DFT results

PBE+D3(BJ) run on gallium telluride (GaTe), two-dimensional structure, bilayer, one layer rotated by 180°, Te directly above Te finished: binding energy of the two layers = 0.188 J/m²
PET-OMat-S (machine-learned potential) run on Ga3AlP2SbAs in Cm, 1 + 1 superlattice finished: formation energy = -0.3 eV per atom
r2SCAN+rVV10 run on CoO2, sheet finished: work function = 8.1 eV
TPSS run on Co₂Sb₂PS in Pm (remark: doubtful: it includes the strain energy of another functional's geometry) finished: formation energy = -0.3 eV per atom
PBEsol run on cobalt nickel silicide (CoNiSi₄) in R3̄m finished: volume = 13 Å³ per atom
PBEsol run on cesium rubidium selenide (CsRbSe) in P4/mmm, (2+2) SL finished: formation energy = -1.1 eV per atom
revPBE run on CdMgZn2Se2S2 in P3m1, 2 + 2 superlattice finished: hole mass (harmonic mean over directions) = 0.394 m_e
PBEsol run on MnNF in Cmmm finished: density = 4.736 g/cm³, mean distance to the nearest neighbour = 1.903 Å, lattice constant a = 6.107 Å, lattice constant b = 6.989 Å, lattice constant c = 2.889 Å, mean distance from Mn to its 6 nearest neighbours = 1.961 Å
PBE+D3(BJ) run on manganese sulfide (MnS₂), two-dimensional structure (remark: not the ground state) finished: formation energy = -0.6 eV per atom
r2SCAN run on Mn2Pt3Ni3 in Pmmm finished: density of states within about 0.4 eV of the Fermi level = 0.630 states/eV per atom, spin polarisation near the Fermi level = -7.26 %, largest spin moment on one atom = 3.787 μB
WC run on zinc hafnium oxide (ZnHfO₃) in R3̄c finished: calculated band gap = 3.4 eV
PBE+D3(BJ) run on lead iodide (PbI₂), two-dimensional structure finished: formation energy = -0.9 eV per atom
rSCAN run on aluminum indium gallium antimonide (AlInGa₂Sb₄) in P222, (1+1) SL (remark: doubtful: it includes the strain energy of another functional's geometry) finished: formation energy = 0.1 eV per atom
rSCAN run on Ru₂NiPtGeSi₃ in Pm, (1+1) SL (remark: doubtful: it includes the strain energy of another functional's geometry) finished: formation energy = -0.5 eV per atom
PBEsol run on titanium tin oxide (TiSnO₄) in Cmmm, (1+1) SL finished: volume = 11 Å³ per atom
AM05 run on MnNiSeTe in P3m1 finished: net magnetic moment = 0.8 μB per atom
MACE-MPA-0 (machine-learned potential) run on tungsten telluride (WTe₂), two-dimensional structure (remark: doubtful: it includes the strain energy of another functional's geometry) finished: formation energy = -0.1 eV per atom
MACE-MPA-0 (machine-learned potential) run on barium zirconium lead oxide (Ba₂ZrPbO₆) in P4/mmm, (1+1) SL finished: volume = 16 Å³ per atom
LDA run on MoTe2, sheet, two layers, parallel, Te over Te finished: ionization potential = 5.1 eV
RPBE run on Fe-Cu-Pt-Ni compound Fe₂CuPtNi₄ in P2/m, (2+2) SL finished: net magnetic moment = 1.1 μB per atom
rigid-ion Morse (force field) run on GeSnO₄ in P2₁/m (remark: doubtful) finished: volume = 12 Å³ per atom
rev-vdW-DF2 run on PdBrCl in R3̄m, (2+2) SL (remark: doubtful) finished: density of states within about 0.4 eV of the Fermi level = 1.434 states/eV per atom
vdW-DF-cx run on titanium sulfide (TiS₂), two-dimensional structure, bilayer, 180° twist, S on top of Ti finished: calculated band gap = 0.0 eV
PBE run on Cu-Ir compound CuIr in P4/nmm, (2+2) SL finished: resistivity times mean free path, ρλ (mean over directions) = 10.06 10⁻¹⁶ Ω m², resistivity times mean free path, ρλ (in the basal plane) = 9.518 10⁻¹⁶ Ω m², resistivity times mean free path, ρλ (along c) = 11.35 10⁻¹⁶ Ω m², Poisson's ratio (Hill average) = 0.292, longitudinal speed of sound in a polycrystal = 4.685 km/s, transverse speed of sound in a polycrystal = 2.537 km/s
PBE+D3(BJ) run on platinum selenide (PtSe₂), two-dimensional structure, bilayer, 0° twist, Se over deeper-lying Se finished: electron affinity = 4.6 eV
rev-vdW-DF2 run on vanadium telluride (VTe₂), two-dimensional structure, bilayer, one layer rotated by 180°, Te at the hollow site finished: work function = 5.2 eV
PBE run on Fe-Cu-Ni compound Fe₂CuNi in P4/mmm finished: density of states within about 0.4 eV of the Fermi level = 0.823 states/eV per atom, spin polarisation near the Fermi level = -52.43 %, largest spin moment on one atom = 2.645 μB
PET-OMat-S (machine-learned potential) run on Zr2NiPtGe2 in P-4m2, 2 + 2 superlattice finished: volume = 18 Å³ per atom
PBE run on 4H-ZnS in P6₃mc finished: lattice constant a = 3.848 Å, lattice constant c = 12.60 Å, density = 4.006 g/cm³, mean distance to the nearest neighbour = 2.358 Å, mean distance from S to its 4 nearest neighbours = 2.358 Å [observed: a = 3.81, c = 12.45 Å (4H); ZnS (hexagonal, P63mc): density 4.087 g/cm³ (298 K)]
PBE+D3(BJ) run on NbSSe in Cm finished: mean distance from Nb to its 6 nearest neighbours = 2.530 Å
MACE-MPA-0 (machine-learned potential) run on Mn₆Hg₂CN in P4/mmm finished: bulk modulus = 119 GPa
rev-vdW-DF2 run on C, two-dimensional structure, bilayer, 0° twist, C atop C finished: lattice constant a = 2.468 Å, mean distance to the nearest neighbour = 1.425 Å, height between the outermost atoms = 3.575 Å, spacing of the two layers' centres = 3.575 Å